Computed values

Formula & Case & Method & Remark & Segregation energy from a substitutional site in bulk W (negative if bound) (most stable site) [eV] \\
\hline
Cl segregated at the Σ5 (210)[001] symmetric tilt grain boundary in bcc W & A = 0.90 nm² per solute & RPBE & the same calculation in r2SCAN missed its lab check & -2.92 \\